[MACE-MPA-0+D3(BJ) (machine-learned potential)] ScAuP2Se6 (P-31c) (remark: without LO-TO splitting): highest phonon wavenumber at q = 0 (without LO–TO splitting) = 436 1/cm
[PET-OMat-S (machine-learned potential)] In₅AlP₄Sb₂ (Pmm2, #25): Debye characteristic temperature from elastic data = 262.5 K
[MS0] C₆N₆S₃ (P2₁, #4), P = 2 GPa: calculated VBM–CBM gap = 1.26 eV
[MACE-MPA-0 (machine-learned potential)] VWIn (P3m1, #156) (remark: without LO-TO splitting): highest phonon wavenumber at q = 0 (without LO–TO splitting) = 225 1/cm